Calculated properties

Br4ICl3 (space group No. 44) by HSE06+D3(BJ) (remark: doubtful: it includes the strain energy of another functional's geometry) → formation energy referenced to the Cmcm phases of BrCl and BrI -17.89 meV atom⁻¹